Pb8Zr5Ti3O24 (Pm); HSE06 with spin-orbit coupling; spin splitting at the conduction edge in HSE06 1 meV; linear coefficient of the conduction edge's spin splitting in HSE06 0.12 eV Å; share of Rashba's pattern in the conduction edge's spins in HSE06 84 %; share of the conduction edge's spins on one axis in HSE06 65 %; overall share of the conduction edge's spins on one axis in HSE06 62 %; valley splitting of the valence edge in HSE06 0.000 meV